DFT results

## Mg2Ir2B (space group Immm)
r2SCAN results
wavelength at the reflectance minimum: 440 nm
reflectance at the local minimum of the reflection spectrum: 30 %

## FePd6Te (space group P4/mmm)
r2SCAN results
formation energy per atom: -0.16 eV/atom

## CoMn3O8 (space group R-3m)
HSE06 results
maximum absolute local magnetic moment on Mn (atomic-sphere integration): 2.69 μB
maximum absolute local magnetic moment on Co (atomic-sphere integration): 1.04 μB

## TlBa2Cu2CmO7 (space group Pmm2)
r2SCAN results
energy offset ΔE to the next same-spin valence band: 0.12 eV

## KZn2(BO3)Br2 (space group R32)
r2SCAN results
bulk modulus B: 35 GPa

## La2Ru4Ge3P (space group P4mm)
r2SCAN results
calculated band-gap energy: 0.00 eV

## CaIr2Zn3 (space group Cmcm)
r2SCAN results
n(Ir 5d) per atom summed over filled states: 8.6
EF-referenced center of mass of the occupied Ir 5d partial DOS: -2.35 eV
n(Zn 3d) per atom summed over filled states: 10
EF-referenced center of mass of the occupied Zn 3d partial DOS: -7.15 eV

## Ca2PdAu3 (space group Pmm2)
r2SCAN results
wavelength at the reflectance minimum: 500 nm
reflectance at the local minimum of the reflection spectrum: 39 %